Simulation summary

Zr2Te4SeS (space group Pm, #6) by r²SCAN+D3(BJ)-ATM => near-Fermi-level density of states (DOS, window half-width ≈ 0.4 eV) 0.166 states/eV per atom, mixing energy relative to ZrTe2S and ZrTe2Se in the P21/m structure 0.641 meV atom⁻¹
PbSiO4 (space group P2221) by HSE06 => calculated E_g 3.04 eV